{"formula": "elementary step RhH(PF3)* → RhH* + PF3* on Si-terminated RhSi(011) in the MnP structure (b < a < c setting)", "xc": "harmonic transition-state theory on optB88-vdW//rev-vdW-DF2", "remark": "the same calculation in rev-vdW-DF2 missed its lab check on barriers", "log10 of the forward rate coefficient in s⁻¹ at 200 °C": -3.1, "log10 of the forward rate coefficient in s⁻¹ at 300 °C": -0.4, "log10 of the forward rate coefficient in s⁻¹ at 400 °C": 1.5, "300 °C reverse rate constant per site at unit coverages, log10(k/s⁻¹)": 5.6}
{"formula": "conversion of adsorbed NH3 and adsorbed fluorine into adsorbed NH2 and adsorbed HF on Mo(321)", "xc": "harmonic transition-state theory on RPBE//rev-vdW-DF2", "200 °C forward rate constant per site at unit coverages, log10(k/s⁻¹)": 0.8, "300 °C forward rate constant per site at unit coverages, log10(k/s⁻¹)": 2.8, "400 °C forward rate constant per site at unit coverages, log10(k/s⁻¹)": 4.2, "300 °C reverse rate constant per site at unit coverages, log10(k/s⁻¹)": 9.7}
{"formula": "CH3CO* → CH3* + CO* over Ni-terminated δ-Ni2Si (100) (b < a < c)", "xc": "harmonic transition-state theory on r2SCAN+rVV10//rev-vdW-DF2", "remark": "the same calculation in rev-vdW-DF2 missed its lab check on barriers", "log10 of the forward rate coefficient in s⁻¹ at 200 °C": 3.9, "log10 of the forward rate coefficient in s⁻¹ at 300 °C": 5.6, "log10 of the forward rate coefficient in s⁻¹ at 400 °C": 6.9, "300 °C reverse rate constant per site at unit coverages, log10(k/s⁻¹)": 0.1}
{"formula": "conversion of adsorbed CH3NCH and adsorbed oxygen into adsorbed CH3NC and adsorbed OH on Ru(0001)", "xc": "harmonic transition-state theory on optB88-vdW//rev-vdW-DF2", "remark": "the same calculation in rev-vdW-DF2 missed its lab check on barriers", "200 °C forward rate constant per site at unit coverages, log10(k/s⁻¹)": -4.8, "300 °C forward rate constant per site at unit coverages, log10(k/s⁻¹)": -1.4, "400 °C forward rate constant per site at unit coverages, log10(k/s⁻¹)": 0.9, "300 °C reverse rate constant per site at unit coverages, log10(k/s⁻¹)": 4.2}
{"formula": "loss of one F atom from adsorbed BF3 to the Ir(111) surface, leaving BF2* and F*", "xc": "harmonic transition-state theory on r2SCAN+rVV10//rev-vdW-DF2", "remark": "the same calculation in rev-vdW-DF2 missed its lab check on barriers", "log10 of the forward rate coefficient in s⁻¹ at 200 °C": 4.2, "log10 of the forward rate coefficient in s⁻¹ at 300 °C": 5.4, "log10 of the forward rate coefficient in s⁻¹ at 400 °C": 6.3, "300 °C reverse rate constant per site at unit coverages, log10(k/s⁻¹)": 12.3, "log10 of the reactive uptake coefficient per gas-surface collision at T = 300 °C": -6.6}
{"formula": "reaction Ti(N(CH3)2)4* + H* → Ti(N(CH3)2)3* + HN(CH3)2* on Si-terminated C49-TiSi2(021) (axes a < c < b)", "xc": "harmonic transition-state theory on r2SCAN+rVV10//rev-vdW-DF2", "remark": "the same calculation in rev-vdW-DF2 missed its lab check on barriers; the saddle is only one stage's, and another may be higher; DFT didn't follow the whole path", "200 °C forward rate constant per site at unit coverages, log10(k/s⁻¹)": 2.7, "300 °C forward rate constant per site at unit coverages, log10(k/s⁻¹)": 4.8, "400 °C forward rate constant per site at unit coverages, log10(k/s⁻¹)": 6.2, "300 °C reverse rate constant per site at unit coverages, log10(k/s⁻¹)": -1.2}
{"formula": "reaction Al(EtCp)I2* → Al(EtCp)I* + I* on Al/Co-terminated CoAl(110)", "xc": "harmonic transition-state theory on r2SCAN+rVV10//rev-vdW-DF2", "remark": "the same calculation in rev-vdW-DF2 missed its lab check on barriers; a bond is so stretched that an adsorbate may be little more than its pieces; the barrier may be far too high, as the path may not begin at the reactant's lowest pose; the slab's lower magnetic state isn't used", "log10 of the forward rate coefficient in s⁻¹ at 200 °C": 4.5, "log10 of the forward rate coefficient in s⁻¹ at 300 °C": 5.8, "log10 of the forward rate coefficient in s⁻¹ at 400 °C": 6.8}
{"formula": "Cu(111) surface reaction H* + ZnI* → HI* + Zn*", "xc": "harmonic transition-state theory on RPBE//rev-vdW-DF2", "remark": "a lower minimum lies just before the saddle; only an estimate, as no saddle converged", "200 °C forward rate constant per site at unit coverages, log10(k/s⁻¹)": -4.2, "300 °C forward rate constant per site at unit coverages, log10(k/s⁻¹)": -0.9, "400 °C forward rate constant per site at unit coverages, log10(k/s⁻¹)": 1.4}